## AsCdSbSn (R3m)
OFR2 results
density of states within about 0.2 eV of the Fermi energy: 0.056 states/eV per atom

## KRhSe2 (R3m), under biaxial strain of -1.5% in the (0001) plane
rev-vdW-DF2 results
calculated smallest direct gap: 0.810 eV

## PtCuGa4 (P4/mmm)
HSE06 hybrid DFT results
density of states within about 0.2 eV of the Fermi energy: 0.279 states/eV per atom

## Pt5Ge (P-1)
DFT (PBEsol) results
calculated Eg: 0.00 eV

## CsHKP (P3m1)
BEEF-vdW results
remark: doubtful
hole eff. mass (directional harmonic avg.): 1.871 m₀

## RbAcSe2 (P63/mmc)
HSE06 hybrid DFT results
wavenumber of the lowest-lying optical phonon at the Brillouin zone centre (negative if imaginary): 24.38 1/cm

## O8Sc4Ti (C2/m), (010)-plane biaxial strain: +1.5%, cell clamped out of plane
DD-r²SCANH results
calculated Eg: 5.21 eV

## As2La3Sb (Immm)
DFT (PBEsol) results
bulk modulus: 65 GPa